When oxygen-site phosphorus in non-crystalline HfO (atomic ratio Hf:O = 33.3:66.7) is calculated with HSE06 (remark: this method missed its lab check; a learned potential made the glass; only 3 of 6 sites gave a value), the trap level σ over sites (vertical transition +1 → 0, energies from E_v) is 0.10 eV. When silicon-site carbon in non-crystalline AlSiO (atomic ratio Al:Si:O = 25:12.5:62.5) is calculated with HSE06 (remark: this method missed its lab check; a learned potential made the glass; HSE06 spreads holes too much in silica), the trap level σ over sites (vertical transition -1 → 0, energies from E_v) is 0.50 eV. When yttrium-site zinc in non-crystalline YO (atomic ratio Y:O = 40:60) is calculated with HSE06 (remark: this method missed its lab check; a learned potential made the glass), the trap level σ over sites (vertical transition 0 → -1, energies from E_v) is 0.33 eV. We ran HSE06 on interstitial nitrogen in non-crystalline AlNO (atomic ratio Al:N:O = 42.9:14.3:42.9) (remark: this method missed its lab check in oxides; a learned potential made the glass) and found that its trap level σ over sites (vertical transition +1 → 0, energies from E_v) is 0.55 eV, its trap level σ over sites (vertical transition 0 → +1, energies from E_v) is 0.37 eV, its trap level σ over sites (vertical transition 0 → -1, energies from E_v) is 0.38 eV, its trap level σ over sites (vertical transition -1 → 0, energies from E_v) is 0.35 eV, its trap level σ over sites (vertical transition -2 → -1, energies from E_v) is 0.46 eV and its trap level σ over sites (vertical transition -3 → -2, energies from E_v) is 0.47 eV.